| Compound | Space group | System | lab value | Method | Remark | Result |
|---|---|---|---|---|---|---|
| Nb2ZrMgO8 | P2 | vanadium incorporated on the Zr sublattice, 1 in 4 | - | r2SCAN+rVV10 | - | theoretical largest eigenvalue gap in the neighborhood of the Fermi level 1.413 eV; theoretical occupied-unoccupied gap 0.870 eV |
| chalcopyrite-type SnZnP2 | - | - | band gap 1.66 eV (chalcopyrite, at Γ) | DD-r2SCANH | - | theoretical largest eigenvalue gap in the neighborhood of the Fermi level 1.649 eV; theoretical occupied-unoccupied gap 1.649 eV |
| Sc3In2GaN6 | P-3m1 | O substituting for N (next to 3 Ga and 3 In), 1 in 18 | - | PBEsol | - | theoretical largest eigenvalue gap in the neighborhood of the Fermi level 0.568 eV; theoretical occupied-unoccupied gap 0.000 eV |
| zinc-blende LiCl | - | - | LiCl (rock salt, Fm-3m): band gap 9.4 eV (mostly low-temperature values) | r2SCAN+rVV10 | - | theoretical largest eigenvalue gap in the neighborhood of the Fermi level 6.675 eV; theoretical occupied-unoccupied gap 6.675 eV |
| AlGa7Se5S3 | P3m1 | - | - | r2SCAN0 | - | theoretical largest eigenvalue gap in the neighborhood of the Fermi level 2.816 eV; theoretical occupied-unoccupied gap 2.816 eV |
| VRbOBr4 | C2 | O_i (q = 0) center, 28-atom cell | - | rVV10 | doubtful | theoretical largest eigenvalue gap in the neighborhood of the Fermi level 0.625 eV |
| Al5NP4 | I-4 | - | - | M05-2X | - | theoretical largest eigenvalue gap in the neighborhood of the Fermi level 4.334 eV; theoretical occupied-unoccupied gap 4.334 eV |
| ScRa2SbO6 | Fm-3m | Se_O center, 4.17% Se | - | DD-RSH-CAM | - | theoretical largest eigenvalue gap in the neighborhood of the Fermi level 4.929 eV; theoretical occupied-unoccupied gap 4.929 eV |